Simulation summary

| crystal | space group | system | theory | result |
|---|---|---|---|---|
| V5Te8 | C2/m, No. 12 | - | DFT-r2SCAN | magnetization M 0.71 μ_B/atom |
| FeCoPdNi | P2/m, No. 10 | biaxially strained by +1% in the (001) plane, cell otherwise fixed | CHGNet 0.3.0 (machine-learned potential) | E_strained − E_unstrained 2.638 meV atom⁻¹; ⟨σ_∥⟩ (tension positive) 3.340 GPa |
| Sn2BiInSe2S3 | Cm, No. 8 | - | DFT-HSE06 | theoretical min. direct gap 0.646 eV; 50th-percentile optical transition energy 2.249 eV |
| Sn3SeTe2 | P-3m1, No. 164 | ε_[0001] = +0.5%, uniaxial | WC | V/N 29.3 Å^3/atom |